InGaZnO4 (R3m) with Sn on 4% of the Zn sites (4.9×10²⁰ cm⁻³), crystal with Ga and Zn in separate layers, periodic array of neutral dopants, at the undoped r2SCAN lattice, no spin-orbit coupling by r2SCAN (remark: not checked against measurements) -> E_V(doped) − E_V(undoped) with the host cores aligned -0.028 eV, spectral weight retained by the valence band edge 88 %, atom-projected weight of Sn at the valence band edge E_V 0.0 %, energy shift of the bottom of the conduction band on doping, with the cores of the host atoms lined up -0.116 eV, Bloch spectral weight of the CB edge 96 %, Sn contribution to the conduction band minimum 2.3 %
SiGe (F-43m) at a substitutional Se doping level of 7.3×10²⁰ cm⁻³ (Ge-site dopant fraction x = 3.12%), ordered alloy, periodic array of neutral dopants, at the undoped r2SCAN lattice, no spin-orbit coupling by LAK on r2SCAN geometries (remark: not checked against measurements; its carriers are neither clearly free nor bound) -> E_V(doped) − E_V(undoped) with the host cores aligned -0.093 eV, spectral weight retained by the valence band edge 97 %, atom-projected weight of Se at the valence band edge E_V 1.6 %
bulk SnO2 (P42/mnm) in which V substitutes for 4.17 mol% of the Sn (dopant density 1.1×10²¹ cm⁻³), periodic array of neutral dopants, at the undoped r2SCAN lattice, no spin-orbit coupling by HSE06 on r2SCAN geometries (remark: not checked against measurements) -> E_V(doped) − E_V(undoped) with the host cores aligned 0.056 eV, spectral weight retained by the valence band edge 97 %, atom-projected weight of V at the valence band edge E_V 0.0 %, energy of the minority-spin valence band edge relative to the majority-spin edge -0.017 eV, energy shift of the bottom of the conduction band on doping, with the cores of the host atoms lined up 0.129 eV, Bloch spectral weight of the CB edge 97 %
InAs (F-43m) with N on 3.12% of the As sites (5.6×10²⁰ cm⁻³), periodic array of neutral dopants, at the undoped r2SCAN+rVV10 lattice, no spin-orbit coupling by TASK on r2SCAN geometries (remark: not checked against measurements) -> E_V(doped) − E_V(undoped) with the host cores aligned -0.030 eV, spectral weight retained by the valence band edge 96 %, atom-projected weight of N at the valence band edge E_V 1.3 %, energy shift of the bottom of the conduction band on doping, with the cores of the host atoms lined up -0.350 eV, Bloch spectral weight of the CB edge 82 %, N contribution to the conduction band minimum 3.5 %
cubic In2O3 (space group Ia-3) in which Ta replaces 1.56% of the In atoms (4.8×10²⁰ cm⁻³), periodic array of neutral dopants, site beside 6 O, at the undoped r2SCAN lattice, site symmetry 2, no spin-orbit coupling by LAK on r2SCAN geometries (remark: not checked against measurements; another form is close in energy, and other methods may prefer it) -> E_V(doped) − E_V(undoped) with the host cores aligned -0.033 eV, spectral weight retained by the valence band edge 92 %, atom-projected weight of Ta at the valence band edge E_V 0.0 %, energy shift of the bottom of the conduction band on doping, with the cores of the host atoms lined up -0.007 eV, Bloch spectral weight of the CB edge 99 %, Ta contribution to the conduction band minimum 0.4 %
cubic SrTiO3 (Pm-3m) containing 1.0×10²¹ cm⁻³ substitutional Mo on Ti sites (6.25% site fraction), periodic array of neutral dopants, at the undoped r2SCAN lattice, site symmetry m-3m, no spin-orbit coupling by LAK on r2SCAN geometries (remark: not checked against measurements; another form is close in energy, and other methods may prefer it; its carriers are neither clearly free nor bound) -> E_V(doped) − E_V(undoped) with the host cores aligned -0.050 eV, spectral weight retained by the valence band edge 99 %, atom-projected weight of Mo at the valence band edge E_V 0.0 %, energy of the minority-spin valence band edge relative to the majority-spin edge -0.002 eV
Mg-substituted Ge (Fd-3m, dopant site fraction 3.12%, dopant density 1.4×10²¹ cm⁻³), periodic array of neutral dopants, at the undoped r2SCAN lattice, no spin-orbit coupling, conduction band edge taken at L by r2SCAN (remark: not checked against measurements) -> E_V(doped) − E_V(undoped) with the host cores aligned 0.324 eV, spectral weight retained by the valence band edge 82 %, atom-projected weight of Mg at the valence band edge E_V 1.8 %, energy shift of the bottom of the conduction band on doping, with the cores of the host atoms lined up 0.145 eV, Bloch spectral weight of the CB edge 83 %, Mg contribution to the conduction band minimum 0.3 %
R3m-phase InGaZnO4 doped on the In site at Mn/(Mn + In) = 11.1 at.% (1.4×10²¹ Mn atoms/cm³), crystal with Ga and Zn in separate layers, periodic array of neutral dopants, at the undoped r2SCAN lattice, no spin-orbit coupling by HSE06 on r2SCAN geometries (remark: not checked against measurements) -> E_V(doped) − E_V(undoped) with the host cores aligned 0.007 eV, spectral weight retained by the valence band edge 96 %, atom-projected weight of Mn at the valence band edge E_V 0.2 %, energy of the minority-spin valence band edge relative to the majority-spin edge 0.000 eV, energy shift of the bottom of the conduction band on doping, with the cores of the host atoms lined up 0.086 eV, Bloch spectral weight of the CB edge 99 %
hexagonal wurtzite-phase CdSe, space group P6₃mc (No. 186), with Cl on 6.25% of the Se sites (1.1×10^21 cm^-3), periodic array of neutral dopants, at the undoped r2SCAN+rVV10 lattice, no spin-orbit coupling by r2SCAN (remark: not checked against measurements) -> E_V(doped) − E_V(undoped) with the host cores aligned -0.056 eV, spectral weight retained by the valence band edge 86 %, atom-projected weight of Cl at the valence band edge E_V 0.3 %, energy shift of the bottom of the conduction band on doping, with the cores of the host atoms lined up -0.157 eV, Bloch spectral weight of the CB edge 98 %, Cl contribution to the conduction band minimum 2.2 %
P63mc phase of AlN incorporating 1.3×10²¹ B atoms per cm³ in place of 2.78% of its Al atoms, periodic array of neutral dopants, at the undoped r2SCAN lattice, no spin-orbit coupling by r2SCAN (remark: not checked against measurements) -> E_V(doped) − E_V(undoped) with the host cores aligned 0.066 eV, spectral weight retained by the valence band edge 98 %, atom-projected weight of B at the valence band edge E_V 0.3 %, energy shift of the bottom of the conduction band on doping, with the cores of the host atoms lined up -0.063 eV, Bloch spectral weight of the CB edge 94 %, B contribution to the conduction band minimum 2.3 %
AlAs (F-43m) at a substitutional Cd doping level of 6.8×10²⁰ cm⁻³ (Al-site dopant fraction x = 3.12%), periodic array of neutral dopants, at the undoped r2SCAN lattice, no spin-orbit coupling by r2SCAN (remark: not checked against measurements) -> E_V(doped) − E_V(undoped) with the host cores aligned 0.142 eV, spectral weight retained by the valence band edge 82 %, atom-projected weight of Cd at the valence band edge E_V 5.2 %, energy shift of the bottom of the conduction band on doping, with the cores of the host atoms lined up 0.056 eV, Bloch spectral weight of the CB edge 98 %, Cd contribution to the conduction band minimum 1.4 %
AlAs (F-43m) at a substitutional Ge doping level of 3.4×10²⁰ cm⁻³ (Al-site dopant fraction x = 1.56%), periodic array of neutral dopants, at the undoped r2SCAN lattice, no spin-orbit coupling by LAK on r2SCAN geometries (remark: not checked against measurements) -> E_V(doped) − E_V(undoped) with the host cores aligned -0.007 eV, spectral weight retained by the valence band edge 100 %, atom-projected weight of Ge at the valence band edge E_V 0.4 %, energy of the minority-spin valence band edge relative to the majority-spin edge 0.007 eV, energy shift of the bottom of the conduction band on doping, with the cores of the host atoms lined up -0.013 eV, Bloch spectral weight of the CB edge 99 %
P-substituted 2H-MoSe2 (P63/mmc, 1% of Se replaced, N_P = 3.2×10²⁰ cm⁻³), bulk layered crystal, periodic array of neutral dopants, at the undoped r2SCAN+rVV10 lattice, no spin-orbit coupling by LAK on r2SCAN+rVV10 geometries (remark: not checked against measurements) -> E_V(doped) − E_V(undoped) with the host cores aligned 0.064 eV, spectral weight retained by the valence band edge 90 %, atom-projected weight of P at the valence band edge E_V 3.2 %, energy of the minority-spin valence band edge relative to the majority-spin edge 0.023 eV, energy shift of the bottom of the conduction band on doping, with the cores of the host atoms lined up 0.016 eV, Bloch spectral weight of the CB edge 99 %
Mg-doped GaAlAs2 (P-4m2, 6.25% of Al sites substituted, 6.8×10²⁰ cm⁻³), ordered alloy, periodic array of neutral dopants, at the undoped r2SCAN lattice, no spin-orbit coupling by LAK on r2SCAN geometries (remark: not checked against measurements) -> E_V(doped) − E_V(undoped) with the host cores aligned 0.072 eV, spectral weight retained by the valence band edge 97 %, atom-projected weight of Mg at the valence band edge E_V 0.6 %, energy shift of the bottom of the conduction band on doping, with the cores of the host atoms lined up 0.038 eV, Bloch spectral weight of the CB edge 98 %, Mg contribution to the conduction band minimum 0.1 %
InSb (F-43m) with Sn on 3.12% of the In sites (4.5×10²⁰ cm⁻³), periodic array of neutral dopants, at the undoped r2SCAN+rVV10 lattice, no spin-orbit coupling by r2SCAN (remark: not checked against measurements) -> E_V(doped) − E_V(undoped) with the host cores aligned -0.036 eV, spectral weight retained by the valence band edge 100 %, atom-projected weight of Sn at the valence band edge E_V 0.5 %, energy shift of the bottom of the conduction band on doping, with the cores of the host atoms lined up -0.103 eV, Bloch spectral weight of the CB edge 94 %, Sn contribution to the conduction band minimum 3.0 %
R3m-phase InGaZnO4 doped on the Ga site at Se/(Se + Ga) = 11.1 at.% (1.4×10²¹ Se atoms/cm³), crystal with Ga and Zn in separate layers, periodic array of neutral dopants, at the undoped r2SCAN lattice, site symmetry m, no spin-orbit coupling by LAK on r2SCAN geometries (remark: not checked against measurements; another form is close in energy, and other methods may prefer it) -> E_V(doped) − E_V(undoped) with the host cores aligned -0.010 eV, spectral weight retained by the valence band edge 81 %, atom-projected weight of Se at the valence band edge E_V 0.5 %, energy of the minority-spin valence band edge relative to the majority-spin edge 0.010 eV, energy shift of the bottom of the conduction band on doping, with the cores of the host atoms lined up 0.374 eV, Bloch spectral weight of the CB edge 78 %
heavily phosphorus-doped β-Ga2O3 (C2/m) with dopants occupying 8.33% of the gallium sites (3.2×10²¹ atoms/cm³), periodic array of neutral dopants, site beside 4 O, at the undoped r2SCAN lattice, site symmetry m, no spin-orbit coupling by LAK on r2SCAN geometries (remark: not checked against measurements; another form is close in energy, and other methods may prefer it) -> E_V(doped) − E_V(undoped) with the host cores aligned -0.072 eV, spectral weight retained by the valence band edge 74 %, atom-projected weight of P at the valence band edge E_V 0.2 %
BAs (F-43m) at a substitutional S doping level of 5.7×10²⁰ cm⁻³ (As-site dopant fraction x = 1.56%), periodic array of neutral dopants, at the undoped r2SCAN lattice, no spin-orbit coupling by HSE06 on r2SCAN geometries (remark: not checked against measurements) -> E_V(doped) − E_V(undoped) with the host cores aligned -0.039 eV, spectral weight retained by the valence band edge 99 %, atom-projected weight of S at the valence band edge E_V 0.4 %, energy shift of the bottom of the conduction band on doping, with the cores of the host atoms lined up -0.079 eV, Bloch spectral weight of the CB edge 96 %, S contribution to the conduction band minimum 3.3 %
AlP (F-43m) with a substitutional silicon concentration of 1.5×10²¹ cm⁻³ (6.25% of the aluminum sublattice), periodic array of neutral dopants, at the undoped r2SCAN lattice, no spin-orbit coupling by LAK on r2SCAN geometries (remark: not checked against measurements) -> E_V(doped) − E_V(undoped) with the host cores aligned -0.062 eV, spectral weight retained by the valence band edge 98 %, atom-projected weight of Si at the valence band edge E_V 0.7 %, energy shift of the bottom of the conduction band on doping, with the cores of the host atoms lined up -0.103 eV, Bloch spectral weight of the CB edge 97 %, Si contribution to the conduction band minimum 7.0 %
GaAs (F-43m) with a substitutional yttrium concentration of 1.4×10²¹ cm⁻³ (6.25% of the gallium sublattice), periodic array of neutral dopants, at the undoped r2SCAN lattice, no spin-orbit coupling by LAK on r2SCAN geometries (remark: not checked against measurements) -> E_V(doped) − E_V(undoped) with the host cores aligned -0.114 eV, spectral weight retained by the valence band edge 95 %, atom-projected weight of Y at the valence band edge E_V 6.8 %, energy shift of the bottom of the conduction band on doping, with the cores of the host atoms lined up 0.081 eV, Bloch spectral weight of the CB edge 84 %, Y contribution to the conduction band minimum 0.3 %
Ti-substituted 2H-WSe2 (P63/mmc, 4.17% of W replaced, N_Ti = 6.7×10²⁰ cm⁻³), bulk layered crystal, periodic array of neutral dopants, at the undoped r2SCAN+rVV10 lattice, no spin-orbit coupling by r2SCAN on r2SCAN+rVV10 geometries (remark: not checked against measurements) -> E_V(doped) − E_V(undoped) with the host cores aligned 0.151 eV, spectral weight retained by the valence band edge 83 %, atom-projected weight of Ti at the valence band edge E_V 6.3 %, energy of the minority-spin valence band edge relative to the majority-spin edge 0.061 eV, energy shift of the bottom of the conduction band on doping, with the cores of the host atoms lined up 0.056 eV, Bloch spectral weight of the CB edge 97 %
C-substituted 2H-MoSe2 (P63/mmc, 2.08% of Se replaced, N_C = 6.7×10²⁰ cm⁻³), bulk layered crystal, periodic array of neutral dopants, at the undoped r2SCAN+rVV10 lattice, no spin-orbit coupling by LAK on r2SCAN+rVV10 geometries (remark: not checked against measurements) -> E_V(doped) − E_V(undoped) with the host cores aligned -0.136 eV, spectral weight retained by the valence band edge 80 %, atom-projected weight of C at the valence band edge E_V 2.8 %, energy shift of the bottom of the conduction band on doping, with the cores of the host atoms lined up -0.006 eV, Bloch spectral weight of the CB edge 91 %, C contribution to the conduction band minimum 1.5 %
MgZnO2 (space group 26, Pmc2₁) with an Cl concentration of 6.6×10²⁰ cm⁻³ on O sites (1.56% of them), ordered alloy, periodic array of neutral dopants, site beside 2 Mg and 2 Zn, at the undoped r2SCAN lattice, site symmetry m, no spin-orbit coupling by r2SCAN (remark: not checked against measurements; another form is close in energy, and other methods may prefer it) -> E_V(doped) − E_V(undoped) with the host cores aligned -0.023 eV, spectral weight retained by the valence band edge 96 %, atom-projected weight of Cl at the valence band edge E_V 0.2 %, energy shift of the bottom of the conduction band on doping, with the cores of the host atoms lined up 0.002 eV, Bloch spectral weight of the CB edge 99 %, Cl contribution to the conduction band minimum 0.7 %
Br-doped HfS2 (P3̅m1), 2.08% Br_S, 6.2×10²⁰ cm⁻³, bulk layered crystal, periodic array of neutral dopants, at the undoped r2SCAN+rVV10 lattice, no spin-orbit coupling by LAK on r2SCAN+rVV10 geometries (remark: not checked against measurements) -> E_V(doped) − E_V(undoped) with the host cores aligned -0.054 eV, spectral weight retained by the valence band edge 98 %, atom-projected weight of Br at the valence band edge E_V 1.0 %, energy shift of the bottom of the conduction band on doping, with the cores of the host atoms lined up -0.027 eV, Bloch spectral weight of the CB edge 90 %, Br contribution to the conduction band minimum 0.2 %